Calculated properties

| formula | system | theory | remark | result |
|---|---|---|---|---|
| amorphous In-Ga-Zn oxide (In:Ga:Zn = 5:1:6) | In atom (bonded to 4 O; 2.84 Å from the defect) at interstitial H (charge +1; as a hydroxyl; nearest metals Zn at 2.5 Å, Zn at 2.6 Å, In at 2.6 Å, In at 2.6 Å and In at 2.8 Å) | LAK on r²SCAN geometries | such values missed their lab check, which had only other elements; a learned potential made the glass; the sign means little, as η is near 1 | quadrupole coupling C_Q of ¹¹⁵In 184 MHz |
| reaction of adsorbed MoF6 with adsorbed Si to give adsorbed MoF5 and adsorbed SiF on Mo(110) pre-covered with 10.7 Si atoms per nm² | lateral cell area: 1.12 nm² | RPBE//rev-vdW-DF2 | the surface itself rearranges; only an estimate, as no saddle converged; the clean surface's value is doubtful; further bonds break past the saddle | energy of the transition state less that on the clean surface, both relative to the gas 0.69 eV |
| gas-phase electron-impact dissociative ionization Ga(OH) + e⁻ → Ga⁺ + OH + 2e⁻ | - | CCSD(T)//ωB97X-D3(BJ) | not checked against measurements | thermochemical threshold energy at 0 K 10.68 eV |
| clean W(110) surface | Si atom (in Cl2HSi; bonded to H and 2 Cl, and to 4 W of the surface) of reacted SiHCl3 (split into Cl2HSi (on W) and Cl (on W)), adsorbed at an areal density of 0.88/nm² | RPBE ΔSCF on r²SCAN+rVV10 geometries | its lab check passed, but had no case like this; other products may be lower | core-level Si 2p3/2 binding energy (from the Fermi level, calibrated to one measured line) 100.56 eV |